Bi23MoSe30S6 (space group Cm) by r²SCAN+rVV10 (remark: the magnetic order is undecided) -> maximum on-site magnetic moment 2.02 Bohr magnetons, saturation magnetization 0.02 T, lowest energy among non-FM spin configurations, referenced to FM -1 meV per magnetic atom
Al2InRh3 (space group P4/mmm) by r2SCAN meta-GGA -> bulk modulus 195 GPa
Eu3GaO (space group P4/mbm), (100) surface by RPBE -> DFT-RPBE adsorption energy Ead of molecularly adsorbed N2 -0.53 eV
ZrIn3Sc2CuNa4S12 (space group P21/m) by r²SCAN+rVV10 -> mass density 3.77 g/cm3, E_compound − E_competing phases 23 meV/atom, cohesive energy of the solid 4.38 eV atom⁻¹
double perovskite MoMgBa2O6 by r²SCAN+rVV10 -> heat of formation -2.98 eV atom⁻¹
SrMgC4 (space group P42/nnm) by HSE06 with spin-orbit coupling where it matters, over all directions -> electron band mass 1.01 m_0
In24GeBi22Te (space group P-4m2) by r²SCAN+rVV10 -> volume 37.3 Å3/atom
K2NiF4-type Ca2GeO4 (space group I4/mmm), (001) surface by r2SCAN meta-GGA -> E_vac − E_VBM 4.67 eV
La2Sr2O5 (space group Cmce) by HSE06 hybrid DFT -> calculated energy gap 4.95 eV
Ti5HfC4 (space group C2/m) by r2SCAN meta-GGA -> magnetic moment per atom 0.00 μ_B/atom
Nb3Sc6C8 (space group P1) by r2SCAN meta-GGA -> mass density 4.83 g/cm3, E_compound − E_competing phases 13 meV/atom, cohesive energy of the solid 6.85 eV atom⁻¹, Fermi-level density of states 0.09 per eV per atom
LiCuO2 (space group I41/amd) by r²SCAN+U+rVV10 -> heat of formation -1.23 eV atom⁻¹
Na14Cd3Sb4O20 (space group P-1) by r2SCAN meta-GGA -> bulk modulus 82 GPa
GaZrSc2 (space group P-3m1) by r2SCAN meta-GGA -> mass density 4.94 g/cm3, E_compound − E_competing phases 29 meV/atom, cohesive energy of the solid 4.53 eV atom⁻¹, Fermi-level density of states 0.83 per eV per atom
sodalite-type tetracalcium trialuminate by r²SCAN+rVV10 (remark: or more) -> hole effective mass in the lightest direction 50.00 m_0, effective hole mass mh* along the direction of largest mass 50 m_0
VZnBiSrO6 (space group Pnma) by r2SCAN meta-GGA -> heat of formation -2.31 eV atom⁻¹
AlGaZnTeSe3(011) surface (space group P1) by r²SCAN+rVV10 -> γ_surf 0.56 J/m^2
Th2RbP3(0001) surface (space group P-3m1) by r²SCAN+rVV10 -> γ_surf 0.59 J/m^2
Al2Ge5O13 (space group P-1) by a fit to the RPA's screening (on r²SCAN's bands) -> range-separation parameter μ 1.50 Å⁻¹
Zr2NaN3(010) surface (space group Immm) by DFT (PBEsol) -> γ_surf 0.90 J/m^2
V2Ga5 (space group P4/mbm) by r2SCAN meta-GGA -> bulk modulus 107 GPa
rock-salt strontium oxide (space group Fm-3m) by an optimally tuned hybrid (PBE-based) -> tuned short-range exact-exchange mixing parameter 26.6 %, Wannier spread Ω of the orbital used for tuning 1.37 Å²
TlHf3B5(0001) surface (space group P-6m2) by r2SCAN meta-GGA (remark: on (0001), next to Tl) -> r2SCAN E_act for surface dissociation of H2 (gas-phase initial state) 1.66 eV, r2SCAN transition-state energy for H2 dissociation 1.66 eV, EFS(H2 dissociation, adjacent fragments, r²SCAN) 1.10 eV
MnGeO3 (manganese metagermanate) (space group I41/a) by HSE06 hybrid DFT -> calculated energy gap 2.60 eV